Simulation summary

chalcopyrite AgInSe2 | r2SCAN | formation energy from the elements: -0.54 eV/atom; vs experiment: formation enthalpy = -241.8 kJ/mol
Ag3Au2 (P-1, triclinic) | r2SCAN | formation energy from the elements: -0.07 eV/atom
HfAs (Fm-3m) | r2SCAN | formation energy from the elements: -1.06 eV/atom
BaBiSb (P21/m) | r2SCAN | formation energy from the elements: -0.85 eV/atom